Calculated properties

optB88-vdW//rev-vdW-DF2 gives the reaction Mo(CH2CHCH2)Cp(CO)2* → Mo(CH2CCH2)Cp(CO)2* + H* on Mo(321) precovered with 6.6 CO per nm² (1.67 nm² cell) (remark: the same calculation in rev-vdW-DF2 missed its lab check on clean surfaces' barriers; the barrier may be far too high, as the path may not begin at the reactant's lowest pose; any barrier to entering the layer is left out) an apparent activation energy relative to the gas-phase reactant of -2.86 eV.